Formula  Space group  Functional  Result
NiAlIrO6  P-31c  HSE06 hybrid DFT  computed gap of one spin 0.73 eV
YCu3Si2  C2/m  r2SCAN meta-GGA  formation energy -0.47 eV/atom
La2CoGaSb  P4/mmm  r2SCAN+rVV10  field gradient Vzz (Sb) -4.95 ×10²¹ V/m²; field gradient's asymmetry (Sb) 0.00; quadrupole coupling size (Sb) 65.0 MHz; highest NQR line (Sb) 19.5 MHz
C20H36N4O10  P-1  HSE06 hybrid DFT  computed least direct gap 6.10 eV; computed band gap with spin-orbit coupling 6.03 eV